Calculated properties

r2SCAN run on Be2SiO4 [I-42d] finished: hole self-trapping energy = 0.84 eV, depth of the self-trapped hole's level = 2.21 eV
r2SCAN run on lithium thiogallate [I-42d, No. 122] (remark: no self-trapped carrier was found) finished: hole self-trapping energy = 0.00 eV
r2SCAN run on Ta3SbO9 [Pnma] finished: hole self-trapping energy = 0.51 eV, depth of the self-trapped hole's level = 1.51 eV
r2SCAN run on Y2ZnF8 [P21/c] finished: hole self-trapping energy = 1.68 eV, depth of the self-trapped hole's level = 3.58 eV